First-principles data

According to HSE06, substitutional nitrogen on the oxygen site neighboring a lanthanum vacancy defect in hexagonal La2O3 (P-3m1) (charge -3, spin 1/2, on the O site with 6 La at a mean 2.73 Å, about C1 symmetry, nucleus: O with 4 La at 2.36 to 2.44 Å, 4.72 Å from the atom with the most spin) has an integrated p spin density inside the atomic PAW sphere of 0.017 electrons. At the HSE06 level, Mg on Hf's site next to N on O's site in HfO2 (Pca21) (charge +2, spin 1/2, on the O site with 3 Hf at a mean 2.10 Å, about C1 symmetry, nucleus: O with 4 Hf at 2.12 to 2.28 Å, 2.55 Å from the atom with the most spin) (remark: the electron may be partly the host's own) shows an integrated p spin density inside the atomic PAW sphere of 0.011 electrons. According to HSE06, Ga on Mg's site next to Ti on Mg's site in MgO (Fm-3m) (charge 0, spin 1/2, about C2v symmetry, nucleus: O with 4 Mg at 1.90 to 2.15 Å and 1 Ti at 2.05 Å, 2.05 Å from the atom with the most spin, mean of 2 alike) (remark: this charge is never the stable one) has an integrated p spin density inside the atomic PAW sphere of -0.002 electrons. At the HSE06 level, substitutional aluminum on the zirconium site neighboring substitutional gallium on the hafnium site in HfZrO4 (Pc) (polar orthorhombic phase, Hf and Zr in alternate (001) planes, charge -1, spin 1/2, about C1 symmetry, nucleus: O with 1 Zr at 2.02 Å and 2 Hf at 2.02 to 2.11 Å, 2.82 Å from the atom with the most spin) (remark: this charge is never the stable one) shows an integrated p spin density inside the atomic PAW sphere of 0.013 electrons.